* Heusler TbPd2Sn: PBEsol magnetization M 1.5 μB/atom
* Co2InSn2Pb (Cmmm): LDA calculated bandgap energy 0.0 eV
* Ti10TaNbSb4 (I-42m): r²SCAN-L density of states N(E) averaged over approximately EF ± 0.4 eV 1.370 states/eV per atom
* CoPt2Ni3(10-10) slab (P-3m1), 9.1 Å thick layer: r²SCAN density of states N(E) averaged over approximately EF ± 0.2 eV 0.915 states/eV per atom, degree of spin polarisation around EF -59.74 %, largest local spin magnetic moment μ_spin 2.212 μB
* HgMg2ZnTe4 (Pmm2): WC conduction-band effective mass 0.10 m_0
* TaIr8 (I4/mmm): BLYP (remark: doubtful: it includes the strain energy of another functional's geometry) formation energy per atom -0.2 eV/atom
* Hf2ZrNi (P4/mmm), (110) surface, 8.9 Å film: HSE06 WF 3.7 eV
* Ti2Ir (I4/mmm), neutral vacant Ir site (Va_Ir), supercell size: 27 atoms, chemical potential limit: Ir-rich: PBEsol E_form 3.0 eV
* CsClF6(11-20) slab (R-3), 15.8 Å thick layer: r²SCAN ionization potential 8.1 eV
* TiSnS3Se (P3m1), neutral vacant S site (Va_S) (site 2 of 6), 36-atom supercell, elemental reference states: SevenNet-l3i5+D3(BJ) (machine-learned potential) E_form 1.6 eV
* FeInGaO4 (Imma): HSE06 density of states N(E) averaged over approximately EF ± 0.4 eV 0.018 states/eV per atom, largest local spin magnetic moment μ_spin 3.604 μB
* ZrRuCoAl (Imm2): PBEsol calculated bandgap energy 0.0 eV
* Cu3Zn (Pm-3m): HSE06 calculated bandgap energy 0.0 eV
* Sc3HfZr2Ru3Ir3 (Imm2): HSE06 volume 17 Å^3/atom
* Hf2Sn, (001) film, about 14 Å thick, with Nb for the outermost Hf: PBEsol WF 3.7 eV
* Ca2BN2F(001) slab (Pnma), 5.0 Å thick layer: PBEsol calculated minimum direct energy gap 1.074 eV